{"formula": "TaNb2W2Mo", "case": "(100) film, about 10 Å thick (on the ordered crystal's own axes), with Al for the outermost Mo", "xc": "PBEsol", "average nearest-neighbor distance ⟨d_NN⟩ [angstrom]": 2.669, "geometric thickness (center to center of the outermost atoms) [angstrom]": 8.006, "distance from a substituent to the closest unsubstituted atom of the slab [angstrom]": 2.733}
{"formula": "γ-PdCl2", "sg": "P21/c, monoclinic", "case": "sheet, 4 layers", "xc": "HSE06", "conduction band minimum below the vacuum level [eV]": 5.46}
{"formula": "MnFe3Al2B4", "sg": "Cm, monoclinic", "xc": "MVS", "density of states within about 0.4 eV of the Fermi energy [states/eV per atom]": 0.391, "spin polarization ratio near the Fermi energy [%]": -28.80, "highest spin magnetic moment among all atomic sites [μB]": 2.186}
{"formula": "Sr4Zn", "sg": "I4/mmm, tetragonal", "case": "neutral Sr vacancy (13-fold site), 25-atom cell, Zn-rich", "xc": "MACE-MPA-0 (machine-learned potential)", "formation energy E_f [eV]": 0.97}
{"formula": "Mn2AgAl3", "sg": "P4/mmm, tetragonal", "xc": "PBEsol", "magnetization M [Bohr magnetons per atom]": 0.69}
{"formula": "Pt3In7", "sg": "Im-3m, cubic", "case": "Li incorporated on the In sublattice (4-fold site), 1 in 28", "xc": "PBEsol", "density of states within about 0.4 eV of the Fermi energy [states/eV per atom]": 0.274}
{"formula": "D024 TiPt3", "case": "Cd incorporated on the Pt sublattice (site 2 of 2), 8.33% Cd", "xc": "vdW-DF3-opt1", "density of states within about 0.4 eV of the Fermi energy [states/eV per atom]": 0.676}
{"formula": "Sn12GeSiO16", "sg": "P3m1, trigonal", "case": "neutral Sn vacancy (site 3 of 4), 30-atom cell, from the pure elements", "xc": "PBEsol", "formation energy E_f [eV]": 3.47}
{"formula": "In5AlP6", "sg": "C2, monoclinic", "case": "Sn incorporated on the P sublattice (site 3 of 3), 1 in 18", "xc": "r2SCAN", "substitution energy E_sub [eV]": 2.26}
{"formula": "Cs2LiBi", "sg": "Cmcm, orthorhombic", "case": "neutral interstitial Li, 32-atom cell", "xc": "r2SCAN", "calculated largest E_g near the Fermi energy [eV]": 0.867, "calculated E_gap (HOMO-LUMO) [eV]": 0.000}
{"formula": "Pb3SnO6", "sg": "R-3, rhombohedral", "xc": "MACE-MPA-0 (machine-learned potential)", "remark": "without LO-TO splitting", "highest optical phonon frequency at Γ [1/cm]": 616}
{"formula": "Ca3MgIn(001) slab", "sg": "Cmcm, orthorhombic", "case": "5.4 Å film", "xc": "r2SCAN", "density of states within about 0.2 eV of the Fermi energy [states/eV per atom]": 0.758}